Computed values

cobalt at the Σ7 (321)[-111] symmetric tilt grain boundary in fcc iridium, one solute per 0.83 nm² of GB, occupying the Ir site that is most compressed
functional: r2SCAN
remark: this method missed its lab check
segregation energy relative to a substitutional site in bulk Ir (negative = favorable segregation): 0.03 eV